Computed values

r2SCAN with HSE06 band edges + a polaron self-interaction correction gives interstitial Cl in YAG (Y3Al5O12) (space group Ia-3d) (remark: a lower state may be missing; a charge may not be stable; the guest may have taken a host atom's site) a no-phonon line energy for electron trapping by the defect in charge state 0 of 3.19 eV, a Franck–Condon relaxation energy on electron trapping by the 0 charge state of 1.81 eV, an average phonon energy ⟨ħω⟩ for electron trapping at a defect of charge 0 of 73 meV, a lower bound on the Huang–Rhys factor S for electron capture in charge state 0 of 24.9, a configuration-coordinate crossing-point barrier for electron capture by the 0 charge state of 0.26 eV and a photoluminescence linewidth at 300 K for recombination of a conduction-band electron with the defect in charge state 0 of 0.91 eV.

RPBE at r2SCAN's lattice gives a C-for-O substitution in α-quartz silicon dioxide (defect charge -1, C1 point symmetry) a ⟨d(C–Si)⟩ over 2 Si neighbors of the defect C of 1.759 Å.

r2SCAN+rVV10 gives a shorted capacitor of polar (Pca21) ZrO2 (001) between Ni-ended NiSi2(001) electrodes (8 cation planes thick, fluorite-type NiSi2 strained to fit the film, abrupt single-domain model, polarization counted from cubic fluorite) (remark: not checked against measurements; the electrode is strained by up to 5.8%) a fraction of the bulk out-of-plane polarization retained at the center of the film of 110 %.

DFT-HSE06 predicts that a N monovacancy adjacent to an Al-for-Si substitution in β-silicon nitride (charge -1, spin 1/2, on the N site with 3 Si at a mean 1.73 Å, about Cs symmetry, nucleus: N with 3 Si at 1.72 to 1.76 Å, 1.76 Å from the atom with the most spin, mean of 2 alike) has an isotropic part of the nitrogen-14 hyperfine tensor of 16.2 MHz, a ¹⁴N anisotropic hyperfine constant b (A∥ = a + 2b) of 2.12 MHz, a ¹⁴N nuclear quadrupole coupling constant of -2.31 MHz, a quadrupole asymmetry parameter of 0.10, a spin density integrated over the atom's Voronoi cell of 0.043 electrons and a Ns↑ − Ns↓ in the atom's PAW sphere of 0.005 electrons.

r2SCAN+rVV10 gives the reaction NH3(g) → NH2* + H* (dissociative adsorption; NH2 goes to the Al atom and H to the N atom) at two bonded surface atoms (bare Al and bare N) on clean AlN (10-10) (1.23 nm² surface cell) (remark: this method missed its lab check on barriers) an Ea from the adsorbed state of 0.77 eV, a TS energy vs. separated reactants of -1.18 eV and a reverse barrier of 1.34 eV.

LDA on rescaled PBEsol geometries gives the iridium (3 0 1) surface (space group Fm-3m) (unreconstructed (100) vicinal) (remark: not checked against measurements) an electron work function of 5.49 eV. Experiment gives Ir (fcc, Fm-3m) a work function of 5.27 eV (298 K).

ωB97M-V/C-PCM//B3LYP-D4 predicts that the aqueous cleavage of the Zn-O bond of Zn(OH)(H2O)2-OGa(OH)2(H2O) (a cluster model of an oxide of In, Ga, Zn or Sn, such as IGZO or ITO) by acid hydrolysis with H3O⁺ (3 further explicit waters, etchant at 1 mol/L, hydrolysis) (remark: this method missed its lab check; includes the metal's uptake of water; the metal may hold too few waters; forms with a further bridge, which can be much lower, were left out) has a Gibbs free energy of association of the separated reactants into the reactant complex at 25 °C of -68.3 kJ mol⁻¹, a ΔG(separated reactants → TS) at 25 °C for Zn–O rupture of -44.6 kJ mol⁻¹ and a product-complex free energy at 25 °C, referenced to the free reactants of -49.6 kJ mol⁻¹.

r2SCAN+rVV10 predicts that polar orthorhombic (Pca21) Hf0.5Zr0.5O2 with uncompensated vacancies on 3.12% of the O sites ((001) film at +2% biaxial strain, one quasi-random Hf16Zr16O62 cell) has an average effective coordination number of Hf of 6.6, an average length of bonds to Hf of 2.145 Å, an average effective coordination number of Zr of 6.3, an average length of bonds to Zr of 2.154 Å, an average effective coordination number of O of 3.4 and an average length of bonds to O of 2.149 Å.

HSE06 ΔSCF on r2SCAN+rVV10 geometries gives a B atom (bonded to 3 Cl, and to Si of the surface) of intact adsorbed BCl3 on unpassivated silicon (100) in the p(2×2) tilted-dimer structure (adsorbed at a surface density of 0.85 × 10¹⁴ per cm²) (remark: not checked against measurements; at best metastable, as a reacted form is lower) a B 1s binding energy shift relative to B bonded to 3 Cl in gas-phase BCl3 of -4.56 eV.

scalar-relativistic MP2 predicts that the Ti–Re pair (neutral atoms, isolated) (lowest potential curve found, separated-atom asymptote set to zero) (remark: not checked against measurements) has an interaction potential at an internuclear distance of 0.4 Å of 4216.0 eV, an interaction potential at an internuclear distance of 0.45 Å of 2942.1 eV, an interaction potential at an internuclear distance of 0.5 Å of 2106.8 eV, an interaction potential at an internuclear distance of 0.6 Å of 1149.4 eV, an interaction potential at an internuclear distance of 0.7 Å of 647.8 eV and an interaction potential at an internuclear distance of 0.8 Å of 366.7 eV.

transition-state theory on r2SCAN+rVV10 predicts that the reaction MoO2Cl2 → MoO2Cl* + Cl* at a full inhibitor layer of ethanol (bound by EtOH → C2H5O* + H*; 5.1 per nm²) on clean (001) surface of C54-TiSi2 (1.57 nm² slab cell, gas phase at 10 Pa) (remark: not checked against measurements; from a constrained structure, not a true saddle; the product can fall back, so it assumes a further step that takes 1 s; the slab has a lower form; the top may be a constrained point on the way into the layer; with estimated vibrations) has a base-10 logarithm of the per-site net rate in s⁻¹ at 250 °C, assuming no competing reactions of 0.5, a base-10 logarithm of the per-site net rate in s⁻¹ at 400 °C, assuming no competing reactions of -2.1 and a base-10 logarithm of the per-site net rate in s⁻¹ at 550 °C, assuming no competing reactions of -4.3.

ωB97M-V//r2SCAN+rVV10 predicts that the reaction Ga(HCOO)* + F* + HCOOH(g) → Ga(HCOO)2* + HF(g) at a top Ga atom (originally bonded to 3 F and 2 O) on (010) surface of fluorinated β-Ga2O3, 11.6 F atoms/nm² (1.37 nm² surface cell) (remark: not checked against measurements; the surface is metastable, as it has a lower form) has an energy of reaction for ligand uptake of -0.50 eV.

DD-r2SCAN gives an Ir-for-Hf substitution in monoclinic hafnia (spin state with total moment 3 μB for defect charge +2 and 2 μB for defect charge +1, metastable form of the defect at charge +1) (remark: the spin is unsure; the carrier changes its orbital on the way; the host also self-traps holes; such barriers missed their lab check, and real ones can be far lower) a height of the crossing point above the initial-state minimum in the configuration coordinate diagram, hole capture at q = +1 of 0.07 eV and a non-radiative hole-capture barrier by Marcus theory, starting from charge state +1 of 0.05 eV.

transition-state theory on PBE0-D3(BJ) predicts that the gas-phase reaction SiF3(OEt) → SiHF3 + MeCHO (remark: not checked against measurements) has a common logarithm of the unimolecular rate coefficient in the high-pressure limit (s⁻¹), 200 °C of -19.9, a common logarithm of the unimolecular rate coefficient in the high-pressure limit (s⁻¹), 300 °C of -14.1 and a common logarithm of the unimolecular rate coefficient in the high-pressure limit (s⁻¹), 400 °C of -9.9.

DFT-r2SCAN gives wurtzite-type Al0.83Sc0.17N with lanthanum substituted on 4.17% of the cation sites (zero stress, one Al38Sc8La2N48 SQS supercell, best unconstrained minimum-energy path found for switching 48 f.u.) (remark: not checked against measurements) a polarization reversal barrier of 65.2 meV per formula unit.

DFT-r2SCAN gives N substituting for Rh in an off-center position in Rh2Si (space group Pnma) (Rh site, Wyckoff 4c, nearest neighbor Si, dNN = 2.39 Å) (remark: not checked against measurements) a defect formation energy relative to the lowest-energy N site at the Rh-rich limit where a native defect becomes spontaneous of 2.50 eV, a defect formation energy relative to the lowest-energy N site at the Si-rich limit where a native defect becomes spontaneous of 0.00 eV and an E_f − E_f,min for N sites at mid-range chemical potentials of 0.50 eV.

harmonic transition-state theory on RPBE//rev-vdW-DF2 predicts that the dissociation of adsorbed CHOH into adsorbed CH and OH on the Al-terminated RuAl(100) surface has a log₁₀ of the forward rate constant kf (s⁻¹) at 200 °C of 12.9, a log₁₀ of the forward rate constant kf (s⁻¹) at 300 °C of 13.0, a log₁₀ of the forward rate constant kf (s⁻¹) at 400 °C of 13.0 and a base-10 logarithm of the per-site reverse rate constant in s⁻¹ at 300 °C and unit coverages of -1.5.

DFT-r2SCAN predicts that an In atom (with a share of the trapped electrons; neighbours O at 2.07, 2.28, 2.29 and 2.37 Å; nearest metal Zn at 2.73 Å; 2.83 Å from the defect) at interstitial H (charge -1; as a hydroxyl; nearest metals Zn at 2.4 Å, Ga at 2.4 Å, Ga at 2.5 Å, Ga at 2.6 Å and In at 2.7 Å) in amorphous InGaZnO4 of low density (5.53 g/cm³) (remark: a learned potential made the glass; metals trap two of the electrons, and in HSE06 such forms are almost never as stable as charge +1; includes a lasting rearrangement of the glass) has an excess s-electron population in the atomic sphere over that of the same atom in the absence of the defect of 0.15.

optB88-vdW//rev-vdW-DF2 predicts that CO adsorbed on Ni(111) (remark: the same calculation in rev-vdW-DF2 missed its lab check) has an Ead (negative = bound) of -1.93 eV and a formation energy relative to CH4(g), H2O(g) and H2(g) of 0.70 eV.

DFT (LDA) predicts that t-ZrO2:Ba (P42/nmc) with 3.12% Ba on the cation sublattice and 1.56% charge-compensating V_O on the O sublattice (on a (111) polar-phase template at +3% epitaxial strain, in its own energetically favored orientation, one Zr31BaO63 quasirandom configuration) (remark: the same calculation in r2SCAN+rVV10 missed its lab check; the tetragonal cell is distorted, and is tetragonal only on average; linear only in small fields) has an average clamped static dielectric constant of 27.8, a static ε^S33 in the film frame, fourfold axis at ~55° to the film normal of 25.7, a smallest principal component of the clamped static dielectric tensor of 21.6, an intermediate principal static κ at fixed strain of 26.0 and a largest principal static dielectric constant at fixed strain of 35.7.

RPBE//rev-vdW-DF2 gives the reaction Mo(CH3)Cl* → Mo(CH3)* + Cl* on Mo(321) (remark: this method puts whole depositions too far uphill) a ΔE_rxn (species adsorbed separately) of -0.43 eV.

harmonic transition-state theory on r2SCAN+rVV10//rev-vdW-DF2 predicts that the reaction CH2NCH* → CH2N* + CH* on Mo/Si-terminated tetragonal MoSi2(110) (remark: the same calculation in rev-vdW-DF2 missed its lab check on barriers) has a log₁₀ of the forward rate constant kf (s⁻¹) at 200 °C of 3.4, a log₁₀ of the forward rate constant kf (s⁻¹) at 300 °C of 5.2, a log₁₀ of the forward rate constant kf (s⁻¹) at 400 °C of 6.5 and a base-10 logarithm of the per-site reverse rate constant in s⁻¹ at 300 °C and unit coverages of -8.5.

scalar-relativistic LDA gives the Ca–Mn pair (neutral atoms, isolated) (lowest potential curve found, separated-atom asymptote set to zero) (remark: not checked against measurements) an interaction potential at an internuclear distance of 1.1 Å of 37.80 eV, an interaction potential at an internuclear distance of 1.2 Å of 22.88 eV, an interaction potential at an internuclear distance of 1.3 Å of 13.47 eV, an interaction potential at an internuclear distance of 1.4 Å of 7.732 eV, an interaction potential at an internuclear distance of 1.5 Å of 4.303 eV and an interaction potential at an internuclear distance of 1.6 Å of 2.115 eV.

B2GP-PLYP-D3(BJ)//ωB97X-D3(BJ) predicts that gas-phase W(CO)5⁺ production via e⁻ + W(CO)5(NH3) → W(CO)5⁺ + NH3 + 2e⁻ (remark: not checked against measurements) has a thermodynamic energy threshold E_thr at 0 K of 9.90 eV.